[TPSSh] BeCd3S4 (P-43m): cell volume per atom = 22.5 Å^3/atom
[r²SCAN+rVV10] W2CrTe4Se2 (P3m1): theoretical band-gap energy = 0.00 eV
[HSE] Au2AlInS4 (P2221): theoretical Eg^dir = 1.704 eV
[PET-OMAD-S (machine-learned potential)] CdAg3 (Cmcm): ΔE relative to Pm-3m = 11.62 meV per atom
[HSE06+D3] COS (R3m, no. 160), at 1.5 GPa: theoretical Eg^dir = 6.102 eV, direction-averaged hole mass mh (harmonic mean) = 3.142 m_e
[HSE12s] C8H6N2S6 (P21/c, no. 14), at 2 GPa: theoretical Eg^dir = 1.160 eV
[optB88-vdW] intermetallic VCrFe4 (F-43m, no. 216) (remark: doubtful): magnetic moment = 1.55 Bohr magnetons per atom
[r²SCAN] MgK2SiTeSe3 (Cm) (remark: doubtful): direction-averaged hole mass mh (harmonic mean) = 0.793 m_e